First-principles data

crystal; symmetry; theory; cell volume per atom [Å³ per atom]
ScCo4Cu; F-43m, No. 216; r²SCAN; 12.7
Sc6Cu2Ge; Immm, No. 71; r²SCAN; 20.2
IrPd2Pt; P4mm, No. 99; r²SCAN; 14.8
KTl(SeH)2; I4/m, No. 87; r²SCAN; 23.3
Mn2VSe4; C2/m, No. 12; r²SCAN; 20.4
C22H20CdN6O10; P-1, No. 2; r2SCAN+rVV10; 9.4
Rb3Pb4F12; Im-3, No. 204; r²SCAN; 21.5
C7H13NO2S2; P21; r2SCAN+rVV10; 8.8